Task: estimate the PBEsol result for a single titanium atom on the (100) face of palladium (remark: the same calculation in r2SCAN+rVV10 missed its lab check on metal adatoms; one such structure, met by chance).
Answer: adsorption energy referenced to the free atom, for the incorporated or reconstructed state -8.109 eV

Q: What does r2SCAN+rVV10 give for an Al monomer on bare GaN(10-10) (remark: this method missed its lab check on metal adatoms; one such structure, met by chance)?
A: The adsorption energy referenced to the free atom, for the incorporated or reconstructed state is -4.775 eV.

Task: estimate the r2SCAN+rVV10 result for a single Cu adatom on two layers of pseudomorphic Zn on Cu(100) (remark: this method missed its lab check on metal adatoms; a lower site may have been missed; probably depends on the cell's size; the added element's arrangement is assumed; one such structure, met by chance).
Answer: adsorption energy referenced to the free atom, for the incorporated or reconstructed state -4.293 eV

Task: estimate the PBEsol result for a single Co adatom on 1.5% biaxially tensile-strained Ti(0001) (remark: the same calculation in r2SCAN+rVV10 missed its lab check on metal adatoms; functionals disagree on its spin; one such structure, met by chance).
Answer: adsorption energy referenced to the free atom, for the incorporated or reconstructed state -6.200 eV